Simulation summary

r²SCAN+rVV10 run on TiO2 (101) [P4_2/mnm] on orthorhombic BaPdS2 (010) finished: W_sep = 0.56 J/m2, shortest film–substrate distance = 2.63 Å, interface dipole potential = 1.30 eV
r²SCAN+rVV10 with HSE06 band edges run on orthorhombic VB (001)/orthorhombic CaB2O4 (001) Schottky contact (remark: this method failed a lab check: a barrier's change between two metals on one substrate) finished: electron barrier height = 3.19 eV, hole barrier height = 4.03 eV